Simulation summary

We ran r2SCAN+rVV10 on Zn4SeS3 (P-43m) and found that its formation energy is -0.93 eV/atom.

When Bi2Se3O10 (C2/c) is calculated with HSE06, the theoretical energy gap is 4.98 eV.

We ran HSE06 on HfBiSrKO6 (F-43m) and found that its theoretical energy gap is 3.24 eV.

We ran r2SCAN on ZrSc3N4 (Cmmm) and found that its formation energy is -2.17 eV/atom.

We ran r2SCAN on AgMg2AlS4 (I-42m) and found that its density is 2.96 g cm⁻³, its energy above the convex hull of competing phases is 7 meV per atom and its cohesive energy of the solid is 3.99 eV/atom.

When Co6Sr7O19 (P2/c) is calculated with r2SCAN, the density is 5.55 g cm⁻³, the energy above the convex hull of competing phases is 10 meV per atom and the cohesive energy of the solid is 5.05 eV/atom.

We ran HSE06 on rosiaite-type SrSb2O6 and found that its total magnetic moment per atom is 0.00 μ_B/atom.

We ran r2SCAN on cubic Laves phase Ni2La and found that its density is 8.71 g cm⁻³, its energy above the convex hull of competing phases is 25 meV per atom, its cohesive energy of the solid is 4.65 eV/atom and its DOS at E_F is 0.50 per eV per atom.

We ran r2SCAN on alpha-V2Zn3O8 and found that its surface oxygen vacancy formation energy is 3.27 eV.

We ran r2SCAN on hexagonal TaSi2 and found that its density is 9.11 g cm⁻³, its cohesive energy of the solid is 6.22 eV/atom and its DOS at E_F is 0.313 per eV per atom. When it is measured, the density is 9140 kg/m³ (C40).

We ran r2SCAN on Hf3C2 (Fddd) and found that its total magnetic moment per atom is 0.00 μ_B/atom.

When MnBr2 (P-3m1) is calculated with r2SCAN+rVV10, the exfoliation energy per unit area is 12.72 meV/Å².

When Co2CrTi3 (P-3m1) is calculated with r2SCAN, the total magnetic moment per atom is 0.30 μ_B/atom.

When Mg2InAsN4 (Pmn21) is calculated with a calculation of effective masses (r2SCAN on HSE06's structure, without spin-orbit coupling), the energy separation between the CBM and the opposite-spin conduction band edge is 0.00 eV, the CB to CB+1 separation ΔE at the CBM k-point is 2.01 eV, the smallest separation ΔE_min to the next band for near-edge hole states is 0.09 eV, the smallest principal effective mass of holes is 0.87 m_e, the maximum eigenvalue of the hole effective-mass tensor is 9.52 m_e and the splitting between the spin-up and spin-down valence band maxima is 0.00 eV.

We ran r2SCAN on Mg4Bi2O9 (P-3c1) (remark: no self-trapped carrier was found) and found that its electron self-trapping energy is 0.00 eV and its self-trapping energy E_ST of an electron polaron on a metal or metalloid atom is 0.00 eV.

When Ni8Si (I4/mmm) is calculated with PBEsol, the shear modulus is 98 GPa and the E is 258 GPa.

We ran r2SCAN0 on Hf4MnCa23O32 (Cmmm) and found that its density is 4.30 g cm⁻³ and its energy above the convex hull of competing phases is 19 meV per atom.

We ran r2SCAN on LuSiB(11-22) surface (P-6m2) and found that its WF is 3.91 eV.

We ran r2SCAN+rVV10 on In7Mg16Cu8AgSe32 (P1) and found that its shear modulus is 16 GPa and its E is 43 GPa.

When kesterite SnZnCu2S4 is calculated with HSE06, the theoretical lowest direct bandgap is 1.34 eV and the theoretical fundamental gap including spin–orbit effects is 1.33 eV.

When Pt8AgNa15H16F64 (C2) is calculated with r2SCAN, the theoretical energy gap is 2.27 eV.

We ran r2SCAN on GaNi2Sc(10-12) surface (P63/mmc) (no spin) and found that its surface formation energy is 1.67 J/m².

We ran HSE06 on AlZnON (Pmc21) and found that its theoretical lowest direct bandgap is 3.91 eV.

When InSiTe3 (P-31m) is calculated with r2SCAN+rVV10, the minimum anti-site pair energy is 1.92 eV.